We ran r2SCAN with semicore states on a Ga atom (bonded to 4 O at 1.81 to 1.86 Å) in amorphous phase of In-Ga-Zn-O with 1:4:1 cation stoichiometry (non-defective cell, melt-quench realization 8) (remark: such values missed their lab check; a learned potential made the glass) and found that its C_Q(⁷¹Ga) is 19.2 MHz.

When a Ga atom (with a share of the trapped electrons; neighbours O at 1.85, 1.90 and 1.93 Å; nearest metal Ga at 2.47 Å; 3.62 Å from the defect) at interstitial H (charge -1; as a hydroxyl; nearest metals Ga at 2.4 Å, Ga at 2.4 Å, Ga at 2.6 Å, Ga at 2.6 Å and Ga at 2.6 Å) in amorphous Ga₂O₃ (a-Ga₂O₃) is calculated with HSE06 on r2SCAN geometries (remark: such values missed their lab check; a learned potential made the glass; metals trap two of the electrons; includes a lasting rearrangement of the glass), the C_Q(⁷¹Ga) is -22.2 MHz and the η (EFG) is 0.75.

We ran r2SCAN with semicore states on a Ga atom (bonded to 4 O at 1.83 to 1.91 Å) in amorphous gallium-zinc oxide (1:5 Ga:Zn) (non-defective cell, melt-quench realization 6) (remark: such values missed their lab check; a learned potential made the glass) and found that its C_Q(⁷¹Ga) is 7.8 MHz.

When a Ga atom (with a share of the trapped electrons; neighbours O at 1.87, 1.88 and 1.91 Å; nearest metal In at 2.73 Å; 2.6 Å from the defect) at interstitial H (charge -1; as a hydroxyl; nearest metals Ga at 2.6 Å, In at 2.7 Å, In at 2.7 Å, Zn at 2.8 Å and Zn at 2.8 Å) in amorphous phase of In-Ga-Zn-O with 3:1:2 cation stoichiometry is calculated with LAK on r2SCAN geometries (remark: such values missed their lab check; a learned potential made the glass; metals trap two of the electrons, and in HSE06 such forms are almost never as stable as charge +1; includes a lasting rearrangement of the glass), the C_Q(⁷¹Ga) is 17.6 MHz and the η (EFG) is 0.40.

We ran LAK on r2SCAN geometries on a Ga atom (bonded to 4 O at 1.85 to 1.91 Å) in amorphous In-Ga-Zn oxide (In:Ga:Zn = 3:2:1) (defect-free, quenched sample 6) (remark: such values missed their lab check; a learned potential made the glass) and found that its C_Q(⁷¹Ga) is 18.6 MHz.

When a Ga atom (bonded to 4 O; 3.07 Å from the defect) at interstitial H (charge -1; as H on metal; nearest metals Ga at 1.5 Å, In at 2.0 Å, In at 2.8 Å, Ga at 3.1 Å and In at 3.5 Å) in amorphous In-Ga oxide (In:Ga = 1:1) is calculated with LAK on r2SCAN geometries (remark: such values missed their lab check; a learned potential made the glass; usually not the lowest form at this charge), the C_Q(⁷¹Ga) is 14.8 MHz.

We ran HSE06 on r2SCAN geometries on a Ga atom (bonded to 4 O; 2.84 Å from the defect) at an O vacancy holding one H (charge -1; as H on metal; the missing O was bonded to 1 In and 2 Ga; nearest metals Ga at 1.3 Å, Ga at 1.8 Å, In at 2.4 Å, Ga at 3.1 Å and Ga at 3.6 Å) in amorphous indium-gallium oxide (1:5 In:Ga) (remark: such values missed their lab check; a learned potential made the glass; the structure isn't a minimum in HSE06; it may ionize in a larger cell; metals trap two of the electrons, and in HSE06 such forms are almost never as stable as charge +1) and found that its C_Q(⁷¹Ga) is 19.2 MHz.

We ran HSE06 on r2SCAN geometries on a Ga atom (bonded to 4 O; 2.00 Å from the defect) at an O vacancy (charge +2; the missing O was bonded to 2 Ga and 1 Zn; nearest metals Ga at 2.0 Å, Ga at 2.3 Å, Zn at 2.5 Å, Ga at 3.1 Å and Ga at 3.4 Å) in amorphous gallium-zinc oxide (2:1 Ga:Zn) (remark: such values missed their lab check; a learned potential made the glass; includes a lasting rearrangement of the glass) and found that its C_Q(⁷¹Ga) is 22.0 MHz.

When a Ga atom (bonded to 4 O; 3.90 Å from the defect) at an O vacancy holding one H (charge -1; as H on metal; the missing O was bonded to 1 In, 1 Ga and 2 Zn; nearest metals Zn at 1.6 Å, Zn at 1.8 Å, Ga at 2.2 Å, In at 2.3 Å and Zn at 2.6 Å) in amorphous phase of In-Ga-Zn-O with 1:3:6 cation stoichiometry is calculated with DFT-r2SCAN (remark: such values missed their lab check; a learned potential made the glass; it may ionize in a larger cell; metals trap two of the electrons, and in HSE06 such forms are almost never as stable as charge +1), the C_Q(⁷¹Ga) is -7.8 MHz and the η (EFG) is 0.74.

We ran HSE06 on r2SCAN geometries on a Ga atom (bonded to 4 O; 3.76 Å from the defect) at an O vacancy (charge +2; the missing O was bonded to 1 In, 1 Ga and 1 Zn; nearest metals Zn at 1.7 Å, Ga at 1.9 Å, In at 2.3 Å, Ga at 3.5 Å and Ga at 3.8 Å) in amorphous phase of In-Ga-Zn-O with 2:3:1 cation stoichiometry (remark: such values missed their lab check; a learned potential made the glass) and found that its C_Q(⁷¹Ga) is -14.8 MHz.

We ran LAK on r2SCAN geometries on a Ga atom (bonded to 4 O at 1.82 to 1.92 Å) in amorphous gallium-zinc oxide (5:1 Ga:Zn) (non-defective cell, melt-quench realization 4) (remark: such values missed their lab check; a learned potential made the glass) and found that its C_Q(⁷¹Ga) is 18.0 MHz.

When a Ga atom (bonded to 4 O; 3.40 Å from the defect) at an O vacancy with one H 4.6 Å away (charge +1; as H on metal; the missing O was bonded to 1 In and 3 Zn; the metals nearest to the vacant site are Zn at 1.9 Å, Zn at 2.3 Å, In at 2.6 Å, Zn at 2.9 Å and Ga at 3.2 Å) in amorphous InGaZnO₄ generated with a cooling rate of 270 K/ps is calculated with HSE06 on r2SCAN geometries (remark: such values missed their lab check; a learned potential made the glass; includes a lasting rearrangement of the glass), the C_Q(⁷¹Ga) is 33.2 MHz.

We ran r2SCAN with semicore states on a Ga atom (bonded to 4 O at 1.83 to 1.91 Å) in amorphous gallium-zinc oxide (1:1 Ga:Zn) (non-defective cell, melt-quench realization 5) (remark: such values missed their lab check; a learned potential made the glass) and found that its C_Q(⁷¹Ga) is 18.7 MHz.

When a Ga atom (bonded to 5 O; 2.93 Å from the defect) at an O vacancy holding one H (charge -1; as H on metal; the missing O was bonded to 3 Ga; nearest metals Ga at 1.9 Å, Ga at 2.2 Å, Ga at 2.5 Å, Ga at 2.5 Å and Ga at 2.9 Å) in amorphous indium-gallium oxide (1:2 In:Ga) is calculated with HSE06 on r2SCAN geometries (remark: such values missed their lab check; a learned potential made the glass; metals trap two of the electrons, and in HSE06 such forms are almost never as stable as charge +1; includes a lasting rearrangement of the glass), the C_Q(⁷¹Ga) is 12.3 MHz.

We ran DFT-r2SCAN on a Ga atom (with a share of the trapped electrons; neighbours O at 1.85, 1.90 and 1.93 Å; nearest metal Ga at 2.48 Å; 1.8 Å from the defect) at an O vacancy (charge 0; the missing O was bonded to 1 In and 2 Ga; nearest metals Ga at 1.5 Å, Ga at 1.8 Å, In at 2.9 Å, In at 2.9 Å and Zn at 3.2 Å) in amorphous phase of In-Ga-Zn-O with 1:2:1 cation stoichiometry (remark: such values missed their lab check; a learned potential made the glass) and found that its C_Q(⁷¹Ga) is -16.1 MHz and its η (EFG) is 0.73.

When a Ga atom (bonded to 5 O; 2.40 Å from the defect) at an O vacancy holding two H (charge +2; as one H on metal and a hydroxyl; the missing O was bonded to 3 In and 1 Ga; nearest metals Ga at 2.0 Å, In at 2.1 Å, In at 2.2 Å, In at 2.4 Å and In at 3.6 Å) in amorphous indium-gallium oxide (3:1 In:Ga) is calculated with LAK on r2SCAN geometries (remark: such values missed their lab check; a learned potential made the glass), the C_Q(⁷¹Ga) is 11.8 MHz.